| Compound | Space group | Case | Theory | Remark | Defect formation energy [eV] |
|---|---|---|---|---|---|
| Cd2HfSnO6 | No. 146 | neutral V(O) (site 2 of 2), relative to the pure elements, supercell of 30 atoms | GGA-PBEsol | doubtful: a label or description may not fit the structure that was computed | 3.8 |
| RhBi4 | No. 12 | neutral V(Rh), rhodium-rich, 30 atoms/cell | HSE | doubtful: it includes the strain energy of another functional's geometry | 1.5 |
| Au3In5Sn | P3m1 | neutral Au-on-In antisite (site 1 of 5), 36-atom cell, from the pure elements | optB88-vdW | doubtful: it includes the strain energy of another functional's geometry | 0.1 |
| LiBi4Nb3O14 | No. 15 | neutral V(O) (site 3 of 7), relative to the pure elements, supercell of 44 atoms | GGA-PBEsol | - | 4.4 |
| Au4Ag4Sn | No. 139 | neutral V(Ag), relative to the pure elements, supercell of 27 atoms | HSE | doubtful: it includes the strain energy of another functional's geometry | 0.7 |
| Nb3WAl2C2 | No. 156 | neutral V(Al) (next to 6 Al and 6 Nb), relative to the pure elements, supercell of 32 atoms | HSE | doubtful: it includes the strain energy of another functional's geometry | 3.4 |
| Mg3ScNi4 | No. 123 | neutral V(Sc), relative to the pure elements, supercell of 32 atoms | SevenNet-l3i5 (machine-learned potential) | - | 2.7 |
| Zn2SeTe | No. 160 | neutral V(Zn) (site 2 of 8), relative to the pure elements, supercell of 48 atoms | GGA-PBEsol | - | 2.7 |
| Cu2HgO4 | No. 141 | neutral Hg(Cu), relative to the pure elements, supercell of 28 atoms | PET-OMat-S (machine-learned potential) | - | 1.8 |
| RuCu4Al10 | No. 139 | neutral V(Al) (site 2 of 3), relative to the pure elements, supercell of 30 atoms | BEEF-vdW | doubtful: it includes the strain energy of another functional's geometry | 1.7 |
| CsK2RhO2 | I4/mmm | neutral K-on-Cs antisite, 30-atom cell, from the pure elements | HSE | doubtful: it includes the strain energy of another functional's geometry | 0.0 |
| TiCo2NiSi2 | No. 31 | neutral V(Co) (4-fold site), relative to the pure elements, supercell of 24 atoms | DFT-LDA | doubtful: it includes the strain energy of another functional's geometry | 1.7 |
| Zr4InN2 | No. 63 | neutral V(Zr) (3-fold site), relative to the pure elements, supercell of 28 atoms | HSE | doubtful: it includes the strain energy of another functional's geometry | 2.3 |
| KLaSiSe4 | No. 4 | neutral Se(Si), relative to the pure elements, supercell of 28 atoms | HSE | - | 3.6 |
| Ti6Cr2C3N5 | No. 1 | neutral V(C) (site 2 of 3), relative to the pure elements, supercell of 32 atoms | HSE | doubtful: it includes the strain energy of another functional's geometry | 1.1 |
| MoNi9Ga2 | P4/mmm | neutral Ni vacancy (site 1 of 4), 48-atom cell, from the pure elements | r²SCAN | - | 1.8 |
| WMoSTe3 | P3m1 | neutral W vacancy (next to 3 S and 3 Te), 48-atom cell, from the pure elements | optB88-vdW | doubtful: it includes the strain energy of another functional's geometry | 2.5 |
| Hf2ZrTi2S10 | No. 164 | neutral V(Ti), relative to the pure elements, supercell of 45 atoms | SevenNet-l3i5+D3(BJ) (machine-learned potential) | doubtful | 5.2 |
| HfGeO4 | P21212 | neutral O interstitial, 24-atom cell, from the pure elements | MACE-MPA-0+D3(BJ) (machine-learned potential) | - | 2.2 |
| Pb4Se3Te | I4/mmm | neutral Se vacancy (site 2 of 2), 32-atom cell, from the pure elements | mBEEF | doubtful: it includes the strain energy of another functional's geometry | 2.4 |
| BaPd4Bi2 | P42/mnm | neutral Bi vacancy, 28-atom cell, from the pure elements | r²SCAN+SOC | doubtful: it includes the strain energy of another functional's geometry | 1.3 |
| Ge5Si5C2 | No. 1 | neutral V(Ge) (site 1 of 5), relative to the pure elements, supercell of 48 atoms | SOGGA | doubtful: it includes the strain energy of another functional's geometry | -0.2 |
| caesium sulfide | No. 62 | neutral V(Cs) (4-fold site), cesium-rich, 48 atoms/cell | r²SCAN+SOC | doubtful: it includes the strain energy of another functional's geometry | 2.6 |
| LiBa4Ta3O12 | No. 229 | neutral V(O) (6-fold site), relative to the pure elements, supercell of 40 atoms | SevenNet-0 (machine-learned potential) | - | 5.7 |
| Hf2Ti4In2C | I4/mmm | neutral Hf interstitial, 36-atom cell, from the pure elements | r²SCAN+SOC | doubtful: it includes the strain energy of another functional's geometry | 4.5 |
| WTi2C2Si | No. 156 | neutral H(i), relative to the pure elements, supercell of 48 atoms | GGA-PBEsol | - | 0.5 |
| Cd5HgSeTe5 | No. 156 | neutral Te(i), relative to the pure elements, supercell of 36 atoms | DFT-LDA | doubtful: it includes the strain energy of another functional's geometry | 0.7 |
| Ba3SnO | No. 74 | neutral V(O), relative to the pure elements, supercell of 30 atoms | GGA-PBEsol | - | 6.1 |
| ScCu4P2 | No. 136 | neutral V(Sc), relative to the pure elements, supercell of 28 atoms | HSE | doubtful: it includes the strain energy of another functional's geometry | 3.3 |
| ScBiFe2O6 | No. 38 | neutral V(O) (next to 2 Fe and 1 Sc), relative to the pure elements, supercell of 30 atoms | r²SCAN+rVV10 | not the ground state; doubtful: it includes the strain energy of another functional's geometry | 4.3 |
| YZr4O9 | No. 1 | neutral V(O) (site 2 of 9), relative to the pure elements, supercell of 28 atoms | HSE | doubtful: it includes the strain energy of another functional's geometry | 5.1 |
| Sc6ZrS8 | No. 225 | neutral S(i), relative to the pure elements, supercell of 30 atoms | r²SCAN+SOC | doubtful: it includes the strain energy of another functional's geometry | 2.3 |